Calculated properties

| Formula | Symmetry | System | Method | E_vac − E_F [eV] |
|---|---|---|---|---|
| hafnium dodecaboride(100) | Fm-3m | 4 B termination above 4 B | DFT-r2SCAN | 4.78 |